First-principles data

compound; symmetry; system; method; result; experimental value
orthorhombic NiAg; Pmma; no spin; DFT-PBEsol; "lattice constant a 4.361 Å; lattice constant b 2.679 Å; lattice constant c 4.617 Å; density 10.26 g/cm³; mean distance to the nearest neighbour 2.597 Å"; -
tetragonal chromium monoxide; P42/mmc; -2.4% biaxial strain in the (001) plane; DFT-PBEsol; "lattice constant a 2.756 Å; lattice constant c 5.538 Å; density 5.367 g/cm³; mean distance to the nearest neighbour 1.954 Å; shortest distance from O to its first shell of neighbours 1.954 Å; longest distance from O to its first shell of neighbours 1.954 Å"; -
tetragonal potassium cobalt trifluoride; P4/mmm; +0.75% uniaxial strain along [001]; DFT-r2SCAN; "lattice constant a 4.013 Å; lattice constant c 4.092 Å; density 3.906 g/cm³; mean distance to the nearest neighbour 2.181 Å; shortest distance from K to its first shell of neighbours 2.838 Å; longest distance from K to its first shell of neighbours 2.866 Å"; unstrained KCoF3 (cubic perovskite, Pm-3m): density 3.821 g/cm³ (298 K, X-ray density)
trigonal Cs2LiMnI6; P-3m1; -; DFT-r2SCAN; "lattice constant a 8.123 Å; lattice constant c 7.023 Å; density 4.506 g/cm³; mean distance to the nearest neighbour 3.084 Å"; -